First-principles data

triclinic GdB3O6 (gadolinium metaborate) (P-1) | hybrid DFT (HSE06) | static dielectric constant ε_0: 7
hexagonal NaI (sodium iodide) (P63/mmc) | DFT (r2SCAN) | static dielectric constant ε_0: 5; vs experimental value: NaI (Fm-3m): static permittivity = 7.3